Hg5Na13 [I4/m] was studied in PBE, where its theoretical density equals 4.02 g cm⁻³, its decomposition energy ΔE_d (compound minus competing phases) equals 6 meV per atom, its cohesion energy equals 1.00 eV/atom and its electronic density of states at the Fermi level N(E_F) equals 0.38 per eV per atom. cadmium tellurate [P2/c] was studied in r²SCAN, where its theoretical density equals 6.59 g cm⁻³ and its cohesion energy equals 3.63 eV/atom. Within r2SCAN+rVV10, Cu(OH)Cl [P21/c] is found to have a theoretical density of 3.85 g cm⁻³, a decomposition energy ΔE_d (compound minus competing phases) of -8 meV per atom and a cohesion energy of 3.58 eV/atom. Measurements on Cu(OH)Cl (hexagonal) find a density of 3.78 g/cm³. Within r2SCAN+rVV10, potassium tetrachlorochromate(II) [P21/c] is found to have a theoretical density of 2.42 g cm⁻³, a decomposition energy ΔE_d (compound minus competing phases) of 3 meV per atom and a cohesion energy of 3.50 eV/atom. V4SiSb2 [I4/mcm] was studied in PBE, where its theoretical density equals 6.92 g cm⁻³, its decomposition energy ΔE_d (compound minus competing phases) equals 16 meV per atom, its cohesion energy equals 4.80 eV/atom and its electronic density of states at the Fermi level N(E_F) equals 0.99 per eV per atom. FeLaH7 [R3m] was studied in r²SCAN, where its theoretical density equals 4.83 g cm⁻³, its decomposition energy ΔE_d (compound minus competing phases) equals -8 meV per atom and its cohesion energy equals 3.11 eV/atom. FeAsSe [Pmn21] was studied in r²SCAN, where its theoretical density equals 7.14 g cm⁻³, its cohesion energy equals 3.59 eV/atom and its electronic density of states at the Fermi level N(E_F) equals 0.09 per eV per atom. Experiment gives FeAsSe (arsenopyrite type, P21/c) a density of 7.24 g/cm³ (298 K, X-ray density). Ga2Mn2Ca [C2/m] was studied in r²SCAN, where its theoretical density equals 5.01 g cm⁻³, its cohesion energy equals 3.17 eV/atom and its electronic density of states at the Fermi level N(E_F) equals 0.297 per eV per atom. Within vdW-DF3-opt2, rubidium hexabromostannate [C2/m] is found to have a theoretical density of 4.29 g cm⁻³. Within r²SCAN, NaKGe2H6 [Cm] is found to have a theoretical density of 2.20 g cm⁻³ and a cohesion energy of 2.50 eV/atom. bismuth(III) sulfide [R-3m] was studied in r2SCAN+rVV10, where its theoretical density equals 6.52 g cm⁻³ and its cohesion energy equals 3.29 eV/atom. In the lab, Bi2S3 (Pnma) shows a cohesive energy of 1393.7 kJ/mol (298 K, standard enthalpy of atomisation). In the lab, Bi2S3 (bismuthinite, Pnma) shows a density of 6.8 g/cm³ (specific gravity of mineral). AgNiZr4 [I422] was studied in r²SCAN, where its theoretical density equals 7.44 g cm⁻³, its decomposition energy ΔE_d (compound minus competing phases) equals 103 meV per atom, its cohesion energy equals 5.15 eV/atom and its electronic density of states at the Fermi level N(E_F) equals 0.99 per eV per atom. SrAlNbO5 [C2/c] was studied in r²SCAN, where its theoretical density equals 4.49 g cm⁻³, its decomposition energy ΔE_d (compound minus competing phases) equals 21 meV per atom and its cohesion energy equals 6.47 eV/atom. NaCuMnTe2 [P3m1] was studied in r2SCAN+rVV10, where its theoretical density equals 5.30 g cm⁻³, its decomposition energy ΔE_d (compound minus competing phases) equals 9 meV per atom and its cohesion energy equals 3.33 eV/atom. FePO3F [Cmc21] was studied in r2SCAN+U, where its theoretical density equals 3.57 g cm⁻³. Within r2SCAN+U, FeCs3Br5 [I4/mcm] is found to have a theoretical density of 3.92 g cm⁻³ and a decomposition energy ΔE_d (compound minus competing phases) of -7 meV per atom. Within PBE, PrSiB3 [I41/amd] is found to have a theoretical density of 5.05 g cm⁻³, a decomposition energy ΔE_d (compound minus competing phases) of 43 meV per atom and an electronic density of states at the Fermi level N(E_F) of 0.27 per eV per atom. AlPt2 [P-62m] was studied in r²SCAN, where its theoretical density equals 15.33 g cm⁻³, its decomposition energy ΔE_d (compound minus competing phases) equals 128 meV per atom, its cohesion energy equals 5.76 eV/atom and its electronic density of states at the Fermi level N(E_F) equals 0.41 per eV per atom. InSr2RbBr6 [Pmn21] was studied in r2SCAN+rVV10, where its theoretical density equals 3.93 g cm⁻³, its decomposition energy ΔE_d (compound minus competing phases) equals 53 meV per atom and its cohesion energy equals 3.60 eV/atom. Tl11Au3Tb2 [P4/mmm] was studied in r²SCAN, where its theoretical density equals 12.00 g cm⁻³, its decomposition energy ΔE_d (compound minus competing phases) equals 50 meV per atom and its electronic density of states at the Fermi level N(E_F) equals 0.52 per eV per atom. Within PBE, MnCoF6 [R-3] is found to have a theoretical density of 3.82 g cm⁻³, a decomposition energy ΔE_d (compound minus competing phases) of -44 meV per atom and a cohesion energy of 4.13 eV/atom. LiMnSb [F-43m] was studied in r2SCAN+rVV10, where its theoretical density equals 4.60 g cm⁻³ and its cohesion energy equals 3.06 eV/atom. Within r2SCAN+rVV10, Pt2CoFe [Pmmn] is found to have a theoretical density of 15.60 g cm⁻³, a decomposition energy ΔE_d (compound minus competing phases) of 19 meV per atom, a cohesion energy of 5.81 eV/atom and an electronic density of states at the Fermi level N(E_F) of 0.46 per eV per atom. Within r2SCAN+rVV10, CdMg3Ca2N4 [P3m1] is found to have a theoretical density of 3.93 g cm⁻³, a decomposition energy ΔE_d (compound minus competing phases) of 68 meV per atom and a cohesion energy of 3.85 eV/atom.